We ran r2SCAN+rVV10 on the band of the symmetric Si-H stretch of SiH3 bonded to Ge (one mode per cell) at the reacting site before the step SiH3* → SiH* + H2(g) (at two bonded surface atoms (Ge-SiH3 and Ge-H)) on otherwise H-terminated Si(110) (A_cell = 1.3 nm²) and found that its wave number (harmonic) is 2195 cm^-1, its anharmonic frequency (Morse estimate) is 2118 cm^-1 and its harmonic frequency ω of the deuterated analog (D for H) is 1564 cm^-1.